Computed values

formula & system & method & remark & result \\
\hline
amorphous In-Ga-Zn oxide (In:Ga:Zn = 2:3:1) & O atom (neighbours Ga at 1.82 Å (which has 3 O), Zn at 2.00 Å (4 O), In at 2.11 Å (5 O); 2.86 Å from the defect) at an O vacancy holding one H (charge 0; as H on metal; the missing O was bonded to 1 In, 2 Ga and 1 Zn; nearest metals Ga at 1.9 Å, Zn at 2.1 Å, Ga at 2.5 Å, In at 2.7 Å and Ga at 3.3 Å) & r2SCAN & not checked against measurements; a learned potential made the glass; it may ionize in a larger cell; this form is never the stable one in HSE06 & ¹⁷O Fermi contact term -55.3 MHz; smallest-magnitude principal value of the ¹⁷O hyperfine tensor -47.9 MHz; intermediate-magnitude principal component of the oxygen-17 hyperfine interaction -48.3 MHz; ¹⁷O hyperfine principal value (largest in magnitude) -69.8 MHz \\
amorphous Zr2Al2O7 & reaction Zr-O + NH3 → Zr-NH2 + H-O of one molecule with one Zr-O bond, at one 2.17 Å bond picked as typical, with the attacked Zr bonded to 8 O, and the leaving O to 1 Al and 2 Zr at angles of 97° and 112° to the bond & transition-state theory on r²SCAN+rVV10 & not checked against measurements; a learned potential made the glass; other bonds change too; includes the molecule's move from another atom, where it may react more easily; the attacked bond doesn't fully break; no tunnelling or back reaction & log₁₀(k0/s⁻¹) at 25 °C, with the zero-point term absorbed into the prefactor k0 14.2; log₁₀(k0/s⁻¹) at 400 °C, with the zero-point term absorbed into the prefactor k0 13.6; log₁₀(k0/s⁻¹) at 900 °C, with the zero-point term absorbed into the prefactor k0 13.5 \\
loss of one H atom from adsorbed HCOOH to the Rh(111) surface, leaving HCOO* and H*, at a CH2CHCH2 precoverage of 3.0 per nm² & lateral cell area: 1.01 nm² & harmonic transition-state theory on RPBE//rev-vdW-DF2 & the reactant is unbound in this method, so this means little & 200 °C forward rate constant, log10(k/s⁻¹) 11.7; 300 °C forward rate constant, log10(k/s⁻¹) 12.0; 400 °C forward rate constant, log10(k/s⁻¹) 12.1 \\
amorphous InGaO_x (In/Ga = 1/5) & Ga atom (bonded to 4 O; 3.43 Å from the defect) at interstitial H (charge +1; as a hydroxyl; nearest metals Ga at 2.3 Å, Ga at 2.6 Å, Ga at 2.8 Å, Ga at 2.8 Å and Ga at 2.8 Å) & HSE06 on r²SCAN geometries & such values missed their lab check; a learned potential made the glass & ⁷¹Ga quadrupole coupling constant (C_Q) 13.6 MHz \\